Computed values

When a substitutional Au impurity at the Ag site (Au_Ag) in Ti3AgCu4 (space group No. 25) (substituted fraction x = 1/4) is calculated with optB88-vdW (remark: doubtful: it includes the strain energy of another functional's geometry), the substitution energy is -0.73 eV.
When a substitutional Pt impurity at the Pd site (Pt_Pd) (next to 4 Au and 8 Pd) in Pd5Au2Cu (space group No. 139) (substituted fraction x = 1/20) is calculated with r²SCAN, the substitution energy is 0.05 eV.